Calculated properties

Compound & Space group & Case & experiment & Functional & Remark & Calculated band gap [eV] \\
\hline
O1 Se7 Zr5 & R3m & - & - & BLYP & - & 0.00 \\
Hg2Zn3Se3Te2 & Cm & (010) surface, 8.5 Å film & - & N12-SX & - & 1.98 \\
intermetallic AuAg (11-20) surface & P-6m2 & 8.6 Å slab & - & GGA-PBEsol & - & 0.00 \\
I1 Mg1 Sb1 Se2 (010) surface & C2/m & 4.0 Å slab & - & DFT-LDA & - & 2.04 \\
CsTl2NbTe4 & I-42m & (100) surface, 12.3 Å film & - & HSE & - & 1.77 \\
MnP-type PdSi (110) surface & Pnma & 4.4 Å slab & bulk PdSi (B31, Pnma): band gap = 0 eV (a metal, no gap) & GGA-PBEsol & - & 0.00 \\
magnesium silicide (Mg2Si) & P4/nmm & (100) slab, 10.3 Å slab & bulk Mg2Si (antifluorite, Fm-3m): band gap = 0.77 eV (0 K, indirect) & GGA-PBEsol & - & 0.00 \\
α-Ga2O3 (11-20) surface & - & 7.5 Å slab & bulk Ga2O3 (α, corundum, R-3c): band gap = 5.1 eV & HISS & - & 4.35 \\
Sc6SiSe5 & C2/m & (010) surface, 11.5 Å film & - & GGA-PBEsol & - & 0.00 \\
SrCa2Cu9 & C2/m & (100) surface, 8.4 Å film & - & HSE & - & 0.00 \\
Sc6IrAg5 & Cmmm & (010) surface, 7.1 Å film & - & HSE & - & 0.00 \\
intermetallic Sc3PdGa2 & - & film with its surfaces parallel to the (101) planes, film thickness ~9 Å, {310}-oriented with respect to the parent cubic axes, Al in place of the outermost Ga & - & MS-PBEl & - & 0.00 \\
titanium telluride (TiTe) & P4/nmm & isolated sheet, 3L & - & rVV10 & - & 0.00 \\
Au1 Co1 Cu1 N1 Ni1 & Pmmm & - & - & HSE & - & 0.00 \\
intermetallic Sr7CaNi4 & P1 & - & - & HSE & - & 0.00 \\
InRhO3 perovskite & - & - & - & HISS & - & 3.29 \\
hafnium cobalt silicide (HfCoSi) & Pnma & - & - & PBEsol+DMFT & - & 0.00 \\
intermetallic Ti2Sn & - & film with its surfaces parallel to the (10-10) planes, roughly 8 angstroms thick & - & r²SCAN & - & 0.00 \\
Ge1 Sn1 Te3 & Ima2 & - & - & HSE & - & 0.00 \\
Ge2 Se1 Te1 & Pmc21 & isolated sheet, 1 layer thick & - & rev-vdW-DF2 & - & 0.83 \\
yttrium platinum selenide (Y5PtSe4) & I4/mmm & - & - & GGA-PBEsol & - & 0.00 \\
magnesium copper zinc oxide (MgCu2Zn3O6) & P31m & - & - & PBEsol+DMFT & - & 3.21 \\
gold germanide (Au8Ge) & I4/mmm & - & - & HSE03 & - & 0.00 \\
SbVO4 & P21/c & (001) surface, 10.3 Å film & - & HSE & not the ground state; doubtful & 0.97 \\